First-principles data

| compound | symmetry | method | remark | energy of mixing from Ga2SeTe2 and Ga2STe2 in the Imm2 structure [meV/atom] |
|---|---|---|---|---|
| Ga4SeSTe4 | Cm | r²SCANh | doubtful: it includes the strain energy of another functional's geometry | 0.704 |